r2SCAN+rVV10 predicts that C₂H₂Cl₂Cu₂N₃ in Pnna has a VBM offset between the two spin channels of 0.08 eV and a width of the fully spin-polarized energy window above the CBM of 3.08 eV.
r2SCAN+rVV10 predicts that C₁₆H₁₄CuO₆ in P2₁/c has a VBM offset between the two spin channels of 0.32 eV and a width of the fully spin-polarized energy window above the CBM of 2.32 eV.
r2SCAN+U gives K4Co(PO4)2 in C2/m a VBM offset between the two spin channels of 0.02 eV and a width of the fully spin-polarized energy window above the CBM of 1.40 eV.
r2SCAN meta-GGA predicts that RbGdMo₂O₈ in P3̄m1 has a VBM offset between the two spin channels of 0.00 eV and a width of the fully spin-polarized energy window above the CBM of 0.14 eV.
r2SCAN+rVV10 gives Eu₂AtBr₃ in P6₃mc a VBM offset between the two spin channels of 2.46 eV and a width of the fully spin-polarized energy window above the CBM of 0.50 eV.
r2SCAN+rVV10 predicts that PbPaCl₆ in C2/m has a VBM offset between the two spin channels of 2.53 eV and a width of the fully spin-polarized energy window above the CBM of 0.39 eV.
r2SCAN+U predicts that Fr2NaMo3F12 in R-3m has a VBM offset between the two spin channels of 3.05 eV and a width of the fully spin-polarized energy window above the CBM of 0.08 eV.
r2SCAN+U predicts that VOF₂ in P1 has a VBM offset between the two spin channels of 0.22 eV and a width of the fully spin-polarized energy window above the CBM of 0.07 eV.